compound  space group  system  theory  result
InGaSTe  P-3m1  free-standing 2D crystal, 3-layer-thick film  HSE06+D3  calculated bandgap 0.62 eV
indium(III) bromide  C2/m  free-standing 2D crystal, 1 ML  HSE06+D3  CBM depth below vacuum 3.91 eV
AgCu2Cl4  P-42m  Zn atom occupying a Cu lattice site, 1 out of 8  DFT (PBEsol)  D(E) averaged from about 0.4 eV below to about 0.4 eV above EF 0.830 states/eV per atom; spin polarisation of the electronic states near the Fermi level -18.28 %; net spin magnetic moment per cell 1.938 Bohr magnetons; maximum spin magnetic moment on a single atom 0.198 Bohr magnetons
CaSn2S3  I4/mmm  (110) surface, t_film = 11.4 Å  optPBE-vdW  valence band maximum below the vacuum level 4.53 eV